When the reaction Rh(acac)(CO)2* + O* → Rh(acac)(CO)* + CO2* on Rh(211) precovered with 7.9 O per nm² (1.78 nm² cell, acac: acetylacetonate) is calculated with harmonic transition-state theory on RPBE//rev-vdW-DF2 (remark: the surface itself rearranges; the layer rearranges into a higher form than its reference, and a lower one may exist; the barrier may be too high, as the path starts above the reactants' lowest state; the barrier may be too low, as DFT didn't follow the whole path; DFT didn't follow the whole path; may be too fast, as any rise to the separated fragments isn't counted), the log10 of the site-normalized forward rate constant in s⁻¹ at unit coverages, 200 °C is -22.0, the log10 of the site-normalized forward rate constant in s⁻¹ at unit coverages, 300 °C is -16.0 and the log10 of the site-normalized forward rate constant in s⁻¹ at unit coverages, 400 °C is -11.7.
We ran harmonic transition-state theory on RPBE//rev-vdW-DF2 on the reaction of adsorbed H2O2 with adsorbed Cl to give adsorbed OOH and adsorbed HCl on Mo(110) pre-covered with 8.9 Cl atoms per nm² (1.12 nm² cell) (remark: an adsorbed state may be short-lived; only a state on top of the layer, and a chemisorbed one may have been missed; the saddle has no imaginary mode on a rigid slab; the layer rearranges into a higher form than its reference, and a lower one may exist; may be too fast, as any rise to the separated fragments isn't counted; a reactant or product has no intact minimum) and found that its log10 of the site-normalized forward rate constant in s⁻¹ at unit coverages, 200 °C is 1.0, its log10 of the site-normalized forward rate constant in s⁻¹ at unit coverages, 300 °C is 2.6 and its log10 of the site-normalized forward rate constant in s⁻¹ at unit coverages, 400 °C is 3.8.
When the O2* → 2O* step on Ru(0001) precovered with hexafluoroacetylacetonate (hfac) at 1.3 per nm² (1.59 nm² cell, hfac: hexafluoroacetylacetonate) is calculated with harmonic transition-state theory on RPBE//rev-vdW-DF2 (remark: an adsorbed state may be short-lived; it may split as it lands; no saddle was found on the path), the log10(kf/s⁻¹) at 200 °C is 13.0, the log10(kf/s⁻¹) at 300 °C is 13.1 and the log10(kf/s⁻¹) at 400 °C is 13.1.
When the reaction Ru(C2H5)Cl(CO)3* + H* → RuCl(CO)3* + C2H6* on the Al/Ru-terminated RuAl(110) surface is calculated with harmonic transition-state theory on r2SCAN+rVV10//rev-vdW-DF2 (remark: the same calculation in rev-vdW-DF2 missed its lab check on barriers; a ligand is bound by another atom than usual; the energy of spin polarization is rev-vdW-DF2's; may be too high, as its change with spin is borrowed; the slab's lower magnetic state isn't used), the log10 of the site-normalized forward rate constant in s⁻¹ at unit coverages, 200 °C is -9.3, the log10 of the site-normalized forward rate constant in s⁻¹ at unit coverages, 300 °C is -5.0 and the log10 of the site-normalized forward rate constant in s⁻¹ at unit coverages, 400 °C is -2.0.
When the reaction cyclo[CCHCHCHCH]* + O* → cyclo[CCCHCHCH]* + OH* on Ir(100) is calculated with harmonic transition-state theory on RPBE//rev-vdW-DF2, the log10 of the site-normalized forward rate constant in s⁻¹ at unit coverages, 200 °C is 2.0, the log10 of the site-normalized forward rate constant in s⁻¹ at unit coverages, 300 °C is 3.9, the log10 of the site-normalized forward rate constant in s⁻¹ at unit coverages, 400 °C is 5.2 and the 300 °C reverse rate constant per site at unit coverages, log10(k/s⁻¹) is 2.6.